Fe5Ni6Ge in Immm, #71 by PBEsol → mean density of states in a window of roughly ±0.4 eV centred on E_F 0.811 states/eV per atom, spin polarization near E_F -36.02 %, largest single-site spin moment (m_max) 2.610 μ_B
Ca3V2O8 in C2/m by HLE16 (remark: doubtful) → CBM effective mass 3.29 m_e
MgBeSi2As4 in I-4, #82, -3% biaxial strain parallel to (001), zero out-of-plane strain by MN15 → computed E_g (direct) 2.927 eV, E(ε) − E(0) 21.93 meV per atom, ⟨σ_∥⟩ (tension positive) -5.759 GPa
InGa4PAs4 in R3m, #160 by r²SCAN → computed E_g (direct) 0.520 eV
Ca2SiSe4 in P2_1/m, #11 by MACE-MPA-0+D3(BJ) (machine-learned potential) → V/N 24.8 A^3/atom
Fe4CoIn2 in R-3m, #166, +0.75% axial strain in the [0001] direction by PBEsol → computed band gap E_g 0.00 eV
monoclinic HfO2 in P2_1/c, #14 by LMBJ (remark: doubtful) → hole eff. mass (directional harmonic avg.) 2.634 m_e
CuS2O7 in P-1, #2, keeping the CdS2O7 lattice by PBEsol (remark: doubtful: the gap is so narrow that the bands may be inverted) → hole eff. mass (directional harmonic avg.) 2.995 m_e
Pt7Ni in Fm-3m, #225, uniaxially strained by -3% along [111], zero transverse strain by HSEsol → mean density of states in a window of roughly ±0.2 eV centred on E_F 0.566 states/eV per atom, spin polarization near E_F -2.48 %, largest single-site spin moment (m_max) 1.467 μ_B
Ta4N5 in I4/m, #87, -1.5% axial strain in the [100] direction by SCAN+rVV10 → mean density of states in a window of roughly ±0.2 eV centred on E_F 0.159 states/eV per atom
Ir2AgCuAl6 in P3m1, #156 by MACE-MPA-0 (machine-learned potential) → minimum optical phonon frequency ω_min at the Γ point (imaginary modes negative) 64.86 cm^-1
Ta4WMo3 in C2/m, #12 by MACE-MPA-0 (machine-learned potential) → formation energy from the elements -0.17 eV atom⁻¹
Cs2AuBi in Cmcm, #63, +3% biaxial strain parallel to (100), zero out-of-plane strain by MACE-MPA-0 (machine-learned potential) → E(ε) − E(0) 7.009 meV per atom, ⟨σ_∥⟩ (tension positive) 0.726 GPa
PdSe2 in Pa-3, #205 by LDA (VWN) (remark: doubtful: it includes the strain energy of another functional's geometry) → ΔE vs. 1T structure 49.23 meV per atom
ScAgOSe in P4/nmm, #129 by r²SCAN → minimum optical phonon frequency ω_min at the Γ point (imaginary modes negative) 13.68 cm^-1
CoNi4Cu4In3 in P3m1, #156, at p = 3 GPa by r²SCAN → mean density of states in a window of roughly ±0.4 eV centred on E_F 0.490 states/eV per atom, spin polarization near E_F -20.32 %, largest single-site spin moment (m_max) 2.018 μ_B
AlSiO3 in P-31m, #162 by PBEsol → computed E_g (direct) 5.337 eV
NiMoF6 in R-3, #148, +1.2% axial strain in the [0001] direction by evGW@r2SCAN → computed band gap E_g 4.41 eV
Pb3Zn3SeTe5 in P3m1, #156 by LDA → V/N 33.6 A^3/atom
Fe7Ge in I4/mmm by r²SCAN → total magnetic moment per atom 2.25 μB per atom
CeNi2P2 in I4/mmm, #139, +1.6% equibiaxial strain in (100) by LDA (VWN) (remark: doubtful: the average over energy may be far from the value at the Fermi level itself, and can even change the other way) → mean density of states in a window of roughly ±0.2 eV centred on E_F 1.175 states/eV per atom
CdS in R3m, +1.5% uniaxial strain along [1-100] by r2SCAN+rVV10 → computed E_g (direct) 1.495 eV; vs measured: unstrained CdS (P63mc): band gap = 2.42 eV (bulk)
PtMo2Se2Te4 in P-6m2, #187, +1% equibiaxial strain in (0001) by LDA → mean density of states in a window of roughly ±0.2 eV centred on E_F 0.381 states/eV per atom
CdTiSO6 in P-31c, #163 by r²SCAN → formation energy from the elements -1.82 eV atom⁻¹